First-principles data

cleavage of the In–O bond by H$_{3}$PO$_{4}$ in water for the In(OH)$_{2}$(H$_{2}$O)-OIn(OH)$_{2}$(H$_{2}$O) cluster model of In$_{2}$O$_{3}$, 1 M etchant, 3 more waters treated explicitly, bond from the metal to the incoming group forms first / LC-ωPBE-D3(BJ)/SMD//B3LYP-D4 (remark: this method missed its lab check; the change with temperature is unreliable; the metal has fewer neighbors than in many solids, so may react far more easily than its film; the metal may hold too few waters; ωB97M-V's barriers on metals are below measured ones; forms with a further bridge, which can be much lower, were left out) / log₁₀(k$_{TST}$/s⁻¹) per bond (80 °C, [etchant] = 1 M): 8.2 / log₁₀(k$_{TST}$/s⁻¹) per bond (160 °C, [etchant] = 1 M): 9.0
aqueous cleavage of the Si-O bond of Si(CH3)3-OSi(OH)3 (a cluster model of a silylated oxide or low-k film) by water (helped by NH3), reactants plus 3 explicit H2O, etchant conc. 1 M, direct non-adduct route / PBE0-D3(BJ)/SMD//B3LYP-D4 (remark: this method missed its lab check; the change with temperature is unreliable) / log₁₀(k$_{TST}$/s⁻¹) per bond (80 °C, [etchant] = 1 M): -2.5